## beryllium aluminum oxide (BeAl₂O₄) (space group R3̄), (0001) slab
DFT-r2SCAN results
surface energy γ: 1.57 J/m^2

## AlSi₂As (space group I4̄2d), (116) slab
DFT-r2SCAN results
surface energy γ: 0.87 J/m^2